Calculations on Mg10CdPb(10-10) surface (space group P-62m, #189) (film thickness 4.8 Å) with LDA (remark: doubtful) yield a density of states within about 0.2 eV of the Fermi level of 0.670 states/eV per atom.

With optB88-vdW, we obtain for a 2D slab of ordered NiSe0.5Te0.5 (space group R3m, #160) (2 monolayers) a density of states within about 0.2 eV of the Fermi level of 0.821 states/eV per atom.

With PBEsol, we obtain for D019 Ni3Sn(0001) surface (film thickness 8.4 Å) (remark: doubtful) a density of states within about 0.2 eV of the Fermi level of 0.913 states/eV per atom.

With PBEsol+SOC, we obtain for ordered ReSi0.5Ge0.5(100) surface (space group P2_1, #4) (film thickness 9.6 Å) a density of states within about 0.2 eV of the Fermi level of 0.683 states/eV per atom.